Calculated properties

We ran PBEsol+DMFT on neutral V_Bi in BiSe₂Ti (space group P6̄m2, #187) (36-atom cell) and found that its largest lasting moment of a d shell in the paramagnet is 0.425 μB and its largest instantaneous moment of a d shell is 1.583 μB.